First-principles data

r2SCAN meta-GGA predicts that orthorhombic Sc2CaS4 [Pnma] has an E_f of -2.3 eV atom⁻¹.
r2SCAN meta-GGA gives monoclinic SnRuMn [C2/m] an E_f of -0.1 eV atom⁻¹.
r2SCANh, of the electrons alone, at long wavelengths gives monoclinic Ga4CdAs4S [Cm] a birefringence of 0.037 and an optical refractive index of 3.090.
r2SCAN0 gives trigonal MgBaO2 [P3121] an atomic volume of 17 Å³/atom.
r2SCAN meta-GGA predicts that a (10-11)-oriented hexagonal AlRu3Gd2 surface [P63/mmc] has an E_surf of 1.7 J m⁻².
r2SCAN meta-GGA gives a (121)-oriented monoclinic AlAg3Mg surface [P21/c] a WF of 4.2 eV.
r2SCAN meta-GGA gives hexagonal GaInZn2O5 [P63/mmc] a lattice thermal conductivity along the most conductive direction at 300 K (BTE, r2SCAN) of 27.35 W/(m K).
r2SCAN+rVV10 predicts that a (-111)-oriented triclinic ordered Hf0.25Zr0.75O2 surface [P1] has an E_surf of 1.6 J m⁻².
r2SCAN meta-GGA predicts that TiOF [P4/mmm] has a G of 104 GPa and a modulus of elasticity of 266 GPa.
the bands' velocities (r2SCAN, with PBEsol's spin-orbit correction) predicts that rock-salt SnP [Fm-3m] has a ħω_p (r2SCAN, incl. any SOC correction) of 8.80 eV.
r2SCAN meta-GGA predicts that a (10-1)-oriented monoclinic Sc6CN2 surface [C2/m] has an E_surf of 1.7 J m⁻².
r2SCAN with independent particles and HSE06's gap, at 589 nm predicts that ScGaO3 [C2/m] (gap: HSE06, wavelength: 589, thickness: 500) has a refractive index n at 589 nm (below the direct band gap) of 1.92 and an optical birefringence at λ = 589 nm (provided ħω is below the direct bandgap) of 0.069.
r2SCAN meta-GGA predicts that a (21-30)-oriented hexagonal Ga2NiZr6 surface [P-62m] has an E_surf of 1.8 J m⁻².
DD-r2SCANH gives hexagonal Al2CaP2 [P63/mmc] a DD-r²SCANH direct–fundamental gap difference E_g,dir − E_g of 1.61 eV.
phonons alone in PBEsol, at 300 K gives trigonal Ti6ON2 [P-31m] an electron λ_mfp(300 K) of 2.4 nm.
r2SCAN, from the optical spectrum predicts that La2Ni3ZnSi4 [P-4m2] has an intraband plasma frequency of 4.19 eV.